Al8Sn in No. 139 | PET-MAD-S 1.6 (machine-learned potential) | lowest optical phonon at the zone centre (negative if imaginary) 79.12 cm⁻¹
TiRuFeAl in F-43m | PET-OMat-S (machine-learned potential) | lowest optical phonon at the zone centre (negative if imaginary) 195.8 cm⁻¹
CuGaSiTe4 in I-4 | MACE-MPA-0 (machine-learned potential) | lowest optical phonon at the zone centre (negative if imaginary) 59.24 cm⁻¹
FeCo4Pd in P3m1 | PET-OMat-S (machine-learned potential) | lowest optical phonon at the zone centre (negative if imaginary) 62.59 cm⁻¹
K2PdS2 in No. 36 | PET-OMat-S (machine-learned potential) | lowest optical phonon at the zone centre (negative if imaginary) 21.61 cm⁻¹
ordered In0.125Ga0.375Al0.5Se in No. 156 | MACE-MPA-0+D3(BJ) (machine-learned potential) | lowest optical phonon at the zone centre (negative if imaginary) 15.21 cm⁻¹
Co2PdPtFe8 in C2/m | r2SCAN | lowest optical phonon at the zone centre (negative if imaginary) 31.19 cm⁻¹
Fe3Zn in No. 225 | SevenNet-l3i5 (machine-learned potential) | lowest optical phonon at the zone centre (negative if imaginary) 92.99 cm⁻¹